With r²SCAN+D3(BJ), we obtain for substitutional P on the S site (site 5 of 6) in VWS₃Te (P3m1) (site fraction 1/18) a mean density of states in a window of roughly ±0.4 eV centred on E$_F$ of 0.253 states/eV per atom, a spin polarization around the Fermi energy of -14.67 %, a cell spin magnetic moment of 2.862 μB and a maximum spin magnetic moment on a single atom of 0.919 μB.
With DFT (LDA), we obtain for Zr3SSe3Te2 (P3m1) a mean density of states in a window of roughly ±0.4 eV centred on E$_F$ of 0.267 states/eV per atom.
Calculations on Cu substituting for Ga in V2GaC (P63/mmc) (1 in 8) with HSEsol yield a mean density of states in a window of roughly ±0.4 eV centred on E$_F$ of 0.415 states/eV per atom.
With optPBE-vdW, we obtain for Fe-site Co in MnFeSi$_2$ (P4/mmm) (1 of 8 replaced) a mean density of states in a window of roughly ±0.4 eV centred on E$_F$ of 0.700 states/eV per atom.
With HISS, we obtain for a neutral Ta antisite on the Ru site (14-fold site) in TaRu$_3$Si$_2$ (P4/mmm) (calculated in a cell of 24 atoms) a mean density of states in a window of roughly ±0.4 eV centred on E$_F$ of 0.445 states/eV per atom.
Calculations on ordered CuSi$_{0.5}$Ge$_{0.5}$O$_3$ (Pmm2) with r²SCAN+D3(BJ) yield a mean density of states in a window of roughly ±0.4 eV centred on E$_F$ of 0.396 states/eV per atom.
Calculations on W substituting for Ti in Ti4N5 (I4/m) (1 in 16) with HSE03 yield a mean density of states in a window of roughly ±0.4 eV centred on E$_F$ of 0.214 states/eV per atom.
With HISS, we obtain for TiMo$_2$Si$_2$C$_5$ (P3m1) a mean density of states in a window of roughly ±0.4 eV centred on E$_F$ of 0.324 states/eV per atom.